DFT results

Au2Br4CsRb5 in C2/m, #12 ((001)-plane biaxial strain: -0.5%) was studied in DFT (r2SCAN), where its lowest zone-center optical phonon frequency (negative if imaginary) equals 32.66 1/cm, its ⟨ε∞⟩ equals 2.789 and its orientationally averaged refractive index in the long-wavelength limit equals 1.670.